Computed values

| crystal | symmetry | case | functional | remark | formation energy E_f [eV] |
|---|---|---|---|---|---|
| Ga7PAs4Sb2 | C2, no. 5 | neutral As on the Sb site (site 2 of 2), 28-atom cell, from the pure elements | HSE06 | doubtful: it includes the strain energy of another functional's geometry | -0.6 |